r²SCAN run on F interstitial in an amorphous In-Ga mixed oxide (In:Ga = 3:1 by moles of metal) (remark: a learned potential made the glass; not checked against measurements; a lower hop is often missed; one hop doesn't show how mobile it is) finished: standard deviation over sites of the lowest single-hop barrier (charge -1, F moves to another place) = 0.41 eV
HSE06 run on interstitial H in amorphous In-Si oxide (In:Si = 5:1) (remark: a learned potential made the glass; not checked against measurements) finished: standard deviation over sites of the lowest single-hop barrier (charge +1, the proton moves to another O) = 0.29 eV